DFT results

According to r2SCAN+rVV10, Sr3Ga2Sb4 in #15 has an average phonon frequency of the Sr atoms of 98 1/cm, an average phonon frequency of the Ga atoms of 145 1/cm and an average phonon frequency of the Sb atoms of 106 1/cm.
According to r²SCAN, Li8PuO6 in R-3 has an average phonon frequency of the Li atoms of 425 1/cm, an average phonon frequency of the Pu atoms of 131 1/cm and an average phonon frequency of the O atoms of 369 1/cm.
According to r2SCAN+rVV10, BaCaMgAs2 in #36 has an average phonon frequency of the Ba atoms of 81 1/cm, an average phonon frequency of the Ca atoms of 175 1/cm, an average phonon frequency of the Mg atoms of 239 1/cm and an average phonon frequency of the As atoms of 135 1/cm.
At the r2SCAN+rVV10 level, K2NaAlAs2 in #72 shows an average phonon frequency of the K atoms of 107 1/cm, an average phonon frequency of the Na atoms of 182 1/cm, an average phonon frequency of the Al atoms of 270 1/cm and an average phonon frequency of the As atoms of 136 1/cm.